Calculated properties

[HSE06] Li4CaSb2(11-20) surface [R-3m], d_slab = 9.3 Å: mean nearest-neighbour (NN) spacing = 2.784 Å, film thickness t from the outermost nuclear positions = 7.367 Å, shortest interatomic contact = 2.671 Å
[r2SCAN] Sc4AgZn5(110) surface [P4/mmm], d_slab = 4.6 Å: mean nearest-neighbour (NN) spacing = 2.719 Å, film thickness t from the outermost nuclear positions = 2.912 Å, shortest interatomic contact = 2.582 Å
[HSE06] ScBiO3 [Pnma], (100) surface, 11.7 Å film: mean nearest-neighbour (NN) spacing = 2.093 Å, film thickness t from the outermost nuclear positions = 10.61 Å, shortest interatomic contact = 1.971 Å
[r2SCAN] MgTi4N5(010) surface [Immm], d_slab = 6.3 Å: mean nearest-neighbour (NN) spacing = 2.059 Å, film thickness t from the outermost nuclear positions = 4.394 Å, shortest interatomic contact = 1.978 Å